Computed values

r2SCAN meta-GGA gives intermetallic FeCu2Pt (space group P4/mmm) (remark: doubtful: the cell and its end members may not have kept one structure) an alloy formation enthalpy from the Pm-3m parent compounds Fe3Pt and Cu3Pt of 55.07 meV per atom.